Simulation summary

When the gas-phase dissociative ionization e⁻ + MgCp(SiMe3) → MgCp⁺ + SiMe3 + 2 e⁻ is calculated with r²SCAN-D4//ωB97X-D3(BJ) (remark: not checked against measurements), the thermodynamic energy threshold E_thr at 0 K is 8.84 eV.